Compound & System & Functional & Remark & Result \\
\hline
monoclinic (P21/c) Hf0.5Zr0.5O2 with Ge on 3.12% of the cation sites & stress-free, one quasi-random Zr16Hf15GeO64 cell & DFT (PBEsol) & not checked against measurements & orientationally averaged ε∞ 5.13 \\
an extra H atom in amorphous Ti37Al27C36 & mean over cells, no tunneling & r2SCAN + harmonic transition-state theory & not checked against measurements; for H in metallic glasses such barriers are mostly above the measured ones; a learned potential made the glass; may be off by several orders of magnitude & common logarithm of the diffusion coefficient D (m² s⁻¹) at 25 °C -23.5; common logarithm of the diffusion coefficient D (m² s⁻¹) at 100 °C -20.0; common logarithm of the diffusion coefficient D (m² s⁻¹) at 400 °C -13.9 \\
amorphous Si3N4 with 4.3×10¹⁴ cm⁻² NH2 and 4.3×10¹⁴ cm⁻² NH & reaction N-[C3H7Cl2Si]* + Hf(NMe2)4 → N-Hf(NMe2)3* + [C3H7Cl2Si]NMe2 (Hf(NMe2)4 = tetrakis(dimethylamido)hafnium) at a full inhibitor layer of trichloro(propyl)silane (bound by Si(nPr)Cl3 + H* → SiC3H7Cl2* + HCl; 2.6 per nm²), 1.16 nm² cell & r2SCAN+rVV10 & not checked against measurements; from a constrained structure, not a true saddle; its edge-sharing tetrahedra may be unusually reactive; one patch of a glass that a learned potential made; the slab has a lower form & ETS relative to the separated reactants 4.83 eV; activation barrier from the adsorbed state 5.63 eV \\
an isolated pair of neutral Sc and Ag atoms & lowest electronic state found, relative to the separate atoms & scalar-relativistic ωB97M-V & not checked against measurements & potential energy of interaction with the atoms 0.6 Å apart 978.2 eV; potential energy of interaction with the atoms 0.7 Å apart 555.6 eV; potential energy of interaction with the atoms 0.8 Å apart 324.8 eV; potential energy of interaction with the atoms 0.9 Å apart 198.4 eV; potential energy of interaction with the atoms 1 Å apart 125.6 eV; potential energy of interaction with the atoms 1.1 Å apart 81.25 eV \\
wet-etch step in which aqueous HF2⁻ breaks the Ge-Si bond of the SiGe cluster model Ge(SiH3)(OH)2-SiH3 & 3 further explicit waters, etchant at 1 mol/L, associative path & LC-ωPBE-D3(BJ)/SMD//B3LYP-D4 & this method missed its lab check & ΔGRC relative to isolated reactants (T = 25 °C) 21.9 kJ/mol; ΔG‡(TS1) vs. separated reactants (Ge–F formation, 25 °C) 52.6 kJ/mol; G(first intermediate, adduct) − G(separated reactants) at 25 °C 32.1 kJ/mol; Gibbs energy at 25 °C of the second transition state, where the germanium–silicon bond breaks, referenced to infinitely separated reactants 149.5 kJ/mol; ΔG(IM2) relative to isolated reactants (bond cleaved, new group on central atom, T = 25 °C) 139.8 kJ/mol; Gibbs free energy of TS3 (H transfer) relative to the separated reactants at 25 °C 141.2 kJ/mol \\
dissociation of adsorbed Si3H8 into adsorbed SiH3SiH2 and SiH3 on Ni/Si-terminated NiSi(010) (lattice parameters b < a < c) & - & harmonic transition-state theory on RPBE//rev-vdW-DF2 & an adsorbate has partly split; a pose with a barely broken bond is lower & log10 kb (s⁻¹ per site, unit coverages) at 300 °C 0.8 \\
the reaction NH3* → NH2* + H* on Rh(111) precovered with 6.0 NH per nm² & 1.01 nm² cell & rev-vdW-DF2 & not checked against measurements & surface reaction energy ΔE, each adsorbate in its own cell 0.25 eV \\
near-interface V_O, monoclinic HfO2(001) on amorphous SiO2 & 0.2 Å into the monoclinic HfO2 from interface 1, total charge +1, reaction: H in the O vacancy → the vacancy + H on a nearby anion & r2SCAN meta-GGA & one path at one site in one model; a route with other bond changes is lower; not checked against measurements & forward reaction barrier 2.20 eV; back-reaction barrier, Eb,rev 0.58 eV \\